Computed values

[r²SCAN] lanthanum palladium fluoride LaPdF6 (space group Fm-3m, no. 225): mean electron mass = 1.20 m_e
[r2SCAN+rVV10] Tb4SiBr6 (space group Pbam, no. 55): mean Bader basin volume (Tb) = 17.9 Å³, mean Bader basin volume (Si) = 31.4 Å³, mean Bader basin volume (Br) = 37.3 Å³
[r²SCAN] calcium cobalt silicide CaCo5Si3 (space group Cmcm, no. 63): electrons per atom (filled shells, Co 3d) = 7.9, band centre from the Fermi level (filled shells, Co 3d) = -2.47 eV, electrons per atom (filled shells, Si 3p) = 3.2, band centre from the Fermi level (filled shells, Si 3p) = -3.85 eV
[r²SCAN] rubidium neptunium oxide Rb5NpO6 (space group C2/m, no. 12): electrons per atom (filled shells, O 2p) = 4.8, band centre from the valence band top (filled shells, O 2p) = -1.41 eV
[r²SCAN] La3AgGeS7 (space group P63, no. 173): electron density of states mass = 1.9 m_e, effective density of conduction states at 300 K = 6.7e+19 per cm³, distance to the next conduction band = 0.27 eV, hole mass = 1.7 m_e, hole density of states mass = 2.6 m_e, effective density of valence states at 300 K = 1e+20 per cm³
[r²SCAN] Ca3Cu2Ga9 (space group Immm): width of hyperbolic range = 0.00 eV, mean interband ε2 from 800 to 2500 nm = 42
[HSE] calcium silver bismuth sulfide Ca2AgBiS4 (space group Fmm2, no. 42): calculated least direct gap = 1.40 eV, calculated band gap with spin-orbit coupling = 0.59 eV, calculated least direct gap with spin-orbit coupling = 0.66 eV
[r²SCAN] La5Y3S8 (space group R-3m): interband ε2 (3 eV) = 1.7, interband ε2 (5 eV) = 3.9
[HSE] cobalt palladium bromide CoPdBr4 (space group C2/c, no. 15): calculated band gap = 2.30 eV
[r²SCAN] Sr3Mg3Al8 intermetallic (space group Immm, no. 71): permittivity at 633 nm (ε1) = -0.84, permittivity at 633 nm (ε2) = 31
[r2SCAN+rVV10] strontium bismuth phosphide Sr6Bi3P (space group P21/c, no. 14): field gradient Vzz (P) = 1.65 ×10²¹ V/m², field gradient's asymmetry (P) = 0.84
[HSE] barium bismuth bromide BaBiBr (space group P21/m, no. 11): calculated band gap with spin-orbit coupling = 0.32 eV
[r2SCAN+rVV10] C19H14Cl2O2 (space group P-1, no. 2): mean electron mass = 14.00 m_e
[r²SCAN] Co5Rh intermetallic (space group Cmmm, no. 65): nearest neighbours (Co–Co) = 2.47 Å, nearest neighbours (Co–Rh) = 2.53 Å
[r2SCAN+rVV10] NaSrPS4 (space group P21/m, no. 11): electron mass (along b) = 0.57 m_e, electron mass (at 7° from [10−1]) = 0.68 m_e, electron mass (at 6° from [101]) = 2.3 m_e
[r2SCAN+rVV10] mercury protactinium bromide Hg2PaBr4 (space group C2/m, no. 12): mean Bader charge (Hg) = 0.02 e, mean Bader charge (Pa) = 2.30 e, mean Bader charge (Br) = -0.58 e
[r2SCAN+rVV10] C10H10N2O4 (space group P21/c, no. 14): electron mass (along b) = 1.2 m_e, electron mass (along c) = 4.8 m_e
[r2SCAN+U] Ba2Cu(AsO4)2 (space group C2/m, no. 12): mean Bader basin volume (Ba) = 25.1 Å³, mean Bader basin volume (Cu) = 13.7 Å³, mean Bader basin volume (As) = 7.9 Å³, mean Bader basin volume (O) = 16.7 Å³
[r²SCAN] titanium chromium arsenide TiCrAs (space group P-62m, no. 189) (remark: metallic, and in good metals electrons carry most of the heat): bulk over shear modulus = 1.59, longitudinal sound speed = 5.78 km/s, transverse sound speed = 3.38 km/s, mean sound speed = 3.74 km/s, Debye temperature = 453 K, minimum lattice thermal conductivity = 1.1 W/(m K)
[r²SCAN] SrAg9Sn2 intermetallic (space group R-3m, no. 166): permittivity at 633 nm (ε1) = -18, permittivity at 633 nm (ε2) = 14
[r²SCAN] potassium gallium germanide KGaGe (space group P-6m2, no. 187): mean electron mass = 0.49 m_e
[r2SCAN shifted to the HSE06 gap] SrDy2CuO5 (space group Pnma): refractive index at long wavelengths = 1.97, electronic permittivity = 3.88, refractive index at 589 nm = 2.01, birefringence at long wavelengths = 0.091, birefringence at 589 nm = 0.115, Abbe number = 28
[r²SCAN] calcium rhodium germanide CaRhGe3 (space group Cmmm, no. 65): interband ε2 (0.5 eV) = 65, interband ε2 (0.75 eV) = 36, interband ε2 (1 eV) = 28, interband ε2 (1.25 eV) = 19, interband ε2 (1.5 eV) = 16, interband ε2 (2 eV) = 10
[r²SCAN] Au2GeSb (space group R-3m, no. 166): states at the Fermi level = 0.40 per eV per atom